| Compound | Space group | System | measured | Method | Remark | Result |
|---|---|---|---|---|---|---|
| ilmenite-type LN | - | at p = 4 GPa | - | PBEsol | - | volume change -4.317 % |
| As$_{4}$Ga$_{5}$In$_{3}$N$_{4}$ | P3m1 | -0.75% uniaxial strain parallel to [1$\bar{1}$00] | - | PBE | - | strain averaged over the two transverse directions 0.216 % |
| hexagonal barium titanium oxide | P6$_{3}$/mmc | ε = +2% along [1$\bar{1}$00], all other strain components zero | - | PBE | doubtful | strain energy 4.075 meV atom⁻¹ |
| PZT 50/50 (Pb$_{2}$ZrTiO$_{6}$) | Pmm2 | - | - | r2SCAN | - | enthalpy of formation -2.62 eV/atom |
| GeSiTi | C2/m | biaxial ε$_{∥}$ = +1.2%, (001) plane | - | PBEsol | - | density of states N(E) averaged over approximately E$_{F}$ ± 0.4 eV 0.351 states/eV per atom; strain energy 2.785 meV atom⁻¹; mean in-plane stress (negative in compression) 2.846 GPa |
| h-boron nitride | - | - | band gap 6.0 eV (hexagonal, direct) | HSE06 | - | calculated band gap 4.78 eV |
| BiRuO3 | R3c | +1% biaxial strain in the (11-20) plane | - | MACE-MPA-0 (machine-learned potential) | - | mean atomic volume 12.9 Å3/atom |
| CdK$_{2}$O$_{6}$Se$_{2}$ | R$\bar{3}$m | biaxial ε$_{∥}$ = +1%, (0001) plane | - | PBEsol | - | strain energy 1.352 meV atom⁻¹; mean in-plane stress (negative in compression) 1.298 GPa |
| CdMg$_{4}$O$_{6}$Zn | Pm | biaxial ε$_{∥}$ = -1%, (001) plane | - | PBEsol | - | conduction-band effective mass 0.29 m₀ |
| Co$_{2}$FePt | Fm$\bar{3}$m | in the unit cell of FeCo$_{2}$Ge | - | r2SCAN | - | calculated band gap 0.00 eV |
| yttrium orthoaluminate (YAlO$_{3}$) | Cm | - | YAlO3 (perovskite, Pnma): density 5.35 g/cm³ (from unit-cell volume) | PBE | - | mass density 4.218 g cm⁻³; mean nearest-neighbour distance 1.898 Å; lattice parameter along the a axis 12.14 Å; lattice parameter b 3.476 Å; lattice constant c 7.035 Å; β angle of the conventional unit cell 119.6 ° |
| SSb$_{6}$Se$_{4}$Te$_{4}$ | - | freestanding sheet | - | WC | doubtful | VBM depth below vacuum 5.34 eV |
| As$_{8}$Cu$_{5}$GdLa$_{3}$ | Amm2 | - | - | PBE+U | - | mean atomic volume 20.0 Å3/atom |
| CsI$_{3}$V | P6$_{3}$/mmc | FM ordering | - | PBEsol | - | net magnetic moment μ 0.60 μ_B/atom |
| CdPbTe$_{2}$ | R$\bar{3}$m | biaxial ε$_{∥}$ = +0.5%, (0001) plane | - | PBE | - | (0001) out-of-plane strain -0.524 % |
| CO$_{2}$Ti$_{2}$ | I$\bar{4}$m2 | +3% uniaxial strain parallel to [100] | - | PBE | without LO-TO splitting | maximum zone-center phonon frequency (no LO-TO splitting) 707 cm-1 |